First-principles data

r2SCAN+rVV10//rev-vdW-DF2 run on the reaction Al(CH3CH(CH2)CH3)(acac)* → Al(acac)* + CH3CH(CH2)CH3* on Al/Ru-terminated RuAl(110), acac: acetylacetonate (remark: the same calculation in rev-vdW-DF2 missed its lab check; the slab's lower magnetic state isn't used) finished: activation barrier from the adsorbed reactant = 1.18 eV
ωB97M-V/SMD//B3LYP-D4 with no outer waters run on monocation [Ir(C₂O₄)(H₂O)₄]⁺ in water solution, octahedral, singlet, ligand bound by 2 carboxyl O; ligand, in any protonation state: oxalate finished: Wiberg bond order from Ir to the ligand's carboxyl O = 0.47, lowest Wiberg bond order from Ir to water = 0.33, highest Wiberg bond order from Ir to water = 0.38
rev-vdW-DF2 run on otherwise H-covered Si(110), band of the Si-Si stretch of SiH3 bonded to Si (mixed with the Si-Si stretch of SiH2 bonded to two Si; motion of the slab's own bonds; one mode per cell) at the reacting site before the step Si2H5* → SiH* + SiH4(g) (at two bonded surface atoms (Si-Si2H5 and Si-H)), 1.3 nm² cell (remark: less sure, as it couples to atoms that were held) finished: harmonic wavenumber = 398 cm-1
DFT-PBEsol run on P21/c ZrO₂ with 12.5% of the cations replaced by Pr, charge-balanced by O vacancies at 3.12% site concentration, fully relaxed Zr₂₈Pr₄O₆₂ supercell, one special quasi-random structure (remark: not checked against measurements) finished: shortest edge of the pseudocubic cell = 5.196 Å, middle edge of the pseudocubic cell = 5.253 Å, longest edge of the pseudocubic cell = 5.340 Å